First-principles data

According to DFT (r2SCAN), Ga3N5Ra3 (10-1) (C2/c, #15) (remark: may be polar) has a surface energy of 0.80 J m⁻².
At the DFT (r2SCAN) level, BaIn2Te4 (023) (Cccm, #66) shows a surface energy of 0.29 J m⁻².